{"compound": "Zr (zirconium)", "space_group": "P63/mmc, #194", "system": "migration of the C interstitial, at the top of the highest barrier on the 3D diffusion pathway, 5 Zr neighboring C", "method": "r²SCAN", "minimum C-Zr distance [Å]": 2.13, "d(C–nearest ideal Zr site) [Å]": 1.71, "carbon hopping distance [Å]": 1.88}